First-principles data

Calculations on C14H28CoN2O12 (space group P-1, No. 2) with r2SCAN+U+rVV10 yield a C 2p PDOS per atom integrated over occupied states of 2.6, a carbon 2p band centre (filled states only, valence band top at zero) of -5.29 eV, an O 2p PDOS per atom integrated over occupied states of 4.9 and an oxygen 2p band centre (filled states only, valence band top at zero) of -4.04 eV.

Calculations on Cs2RbScCl6 (space group Fm-3m) with r2SCAN+rVV10 yield a Cs 5p PDOS per atom integrated over occupied states of 6.0, a cesium 5p band centre (filled states only, valence band top at zero) of -6.17 eV, a Rb 4p PDOS per atom integrated over occupied states of 6.0, a rubidium 4p band centre (filled states only, valence band top at zero) of -8.16 eV, a Sc 3d PDOS per atom integrated over occupied states of 1.5 and a Cl 3p PDOS per atom integrated over occupied states of 5.6.

With r²SCAN, we obtain for the Sc-Pd-Ag compound Sc3Pd2Ag (space group P4/mmm, No. 123) a Sc 3d PDOS per atom integrated over occupied states of 1.8, an occupied Sc 3d band center relative to the Fermi level of -2.18 eV, a Pd 4d PDOS per atom integrated over occupied states of 9.3, an occupied Pd 4d band center relative to the Fermi level of -3.72 eV, an Ag 4d PDOS per atom integrated over occupied states of 9.7 and an occupied Ag 4d band center relative to the Fermi level of -5.33 eV.

With r²SCAN, we obtain for Sc6Sb2Te3Se (space group C2/m, No. 12) a Sc 3d PDOS per atom integrated over occupied states of 1.9, an occupied Sc 3d band center relative to the Fermi level of -2.80 eV, a Sb 5s PDOS per atom integrated over occupied states of 1.6, an occupied Sb 5s band center relative to the Fermi level of -10.15 eV, a Sb 5p PDOS per atom integrated over occupied states of 4.0 and an occupied Sb 5p band center relative to the Fermi level of -3.19 eV.

With r2SCAN+rVV10, we obtain for In2UBr4F2 (space group C2/m, No. 12) a U 5f PDOS per atom integrated over occupied states of 2.8, a uranium 5f band centre (filled states only, valence band top at zero) of -1.11 eV, a Br 4p PDOS per atom integrated over occupied states of 5.3, a bromine 4p band centre (filled states only, valence band top at zero) of -2.91 eV, a F 2p PDOS per atom integrated over occupied states of 5.3 and a fluorine 2p band centre (filled states only, valence band top at zero) of -5.65 eV.

With r2SCAN+rVV10, we obtain for C12H24Cl2CuN4O18Sr2 (space group P-1, No. 2) a N 2p PDOS per atom integrated over occupied states of 3.3, a nitrogen 2p band centre (filled states only, valence band top at zero) of -4.85 eV, a H 1s PDOS per atom integrated over occupied states of 0.4, a hydrogen 1s band centre (filled states only, valence band top at zero) of -7.13 eV, a Cl 3p PDOS per atom integrated over occupied states of 5.7 and a chlorine 3p band centre (filled states only, valence band top at zero) of -1.61 eV.

Calculations on KAg2(SeO3)2 (space group P-1) with r²SCAN yield an O 2p PDOS per atom integrated over occupied states of 4.9 and an oxygen 2p band centre (filled states only, valence band top at zero) of -3.27 eV.

Calculations on the cesium scandium bromide Cs3Sc2Br9 (space group P63/mmc, No. 194) with r2SCAN+rVV10 yield a Cs 5p PDOS per atom integrated over occupied states of 6.0, a cesium 5p band centre (filled states only, valence band top at zero) of -6.57 eV, a Sc 3d PDOS per atom integrated over occupied states of 1.6, a Br 4p PDOS per atom integrated over occupied states of 5.5 and a bromine 4p band centre (filled states only, valence band top at zero) of -1.35 eV.

Calculations on C16H14O2S (space group P-1, No. 2) with r2SCAN+rVV10 yield a C 2p PDOS per atom integrated over occupied states of 2.8, a carbon 2p band centre (filled states only, valence band top at zero) of -4.91 eV, a H 1s PDOS per atom integrated over occupied states of 0.7, a hydrogen 1s band centre (filled states only, valence band top at zero) of -5.71 eV, an O 2p PDOS per atom integrated over occupied states of 4.5 and an oxygen 2p band centre (filled states only, valence band top at zero) of -4.08 eV.

With r²SCAN, we obtain for Nb2Cr4Ge3C3 (space group C2/c, No. 15) a Ge 4p PDOS per atom integrated over occupied states of 2.8, an occupied Ge 4p band center relative to the Fermi level of -3.89 eV, a C 2p PDOS per atom integrated over occupied states of 3.2 and an occupied C 2p band center relative to the Fermi level of -4.77 eV.

With r²SCAN, we obtain for the Hf-Cu-Ga compound HfCuGa5 (space group P4/mmm, No. 123) a Ga 4p PDOS per atom integrated over occupied states of 2.1 and an occupied Ga 4p band center relative to the Fermi level of -4.40 eV.

With r²SCAN, we obtain for double perovskite Eu2MgIrO6 an O 2p PDOS per atom integrated over occupied states of 4.9 and an occupied O 2p band center relative to the Fermi level of -3.90 eV.